Formula & Case & Theory & Remark & Result \\
\hline
amorphous Ta$_{39}$Al$_{14}$N$_{47}$ with one Ta atom replaced by Mg & mean of the per-site values & PBEsol on r2SCAN geometries & not checked against measurements; a learned potential made the glass; other atoms move most in some hops; sites were chosen for an easy hop of the host's atom & barrier to hop into a neighbouring Ta vacancy 0.44 eV; activation energy of the vacancy hop relative to Ta's own (barrier difference less binding) -1.15 eV \\
amorphous Ta$_{75}$Si$_{25}$ with one Ta atom replaced by B & mean of the per-site values & RPBE on r2SCAN geometries & not checked against measurements; a learned potential made the glass; sites were chosen for an easy hop of the host's atom & barrier to hop into a neighbouring Ta vacancy 0.96 eV \\
Ga on Ta's site in amorphous TaB2 & mean over sites & DFT (r2SCAN) & not checked against measurements; a learned potential made the glass; sites were chosen for an easy hop of the host's atom & barrier to hop into a neighbouring Ta vacancy 0.29 eV \\
amorphous Ta$_{39}$Al$_{14}$N$_{47}$ with one Ta atom replaced by B & mean of the per-site values & RPBE on r2SCAN geometries & not checked against measurements; a learned potential made the glass; some hops don't start from their lowest state; sites were chosen for an easy hop of the host's atom & barrier to hop into a neighbouring Ta vacancy 0.78 eV \\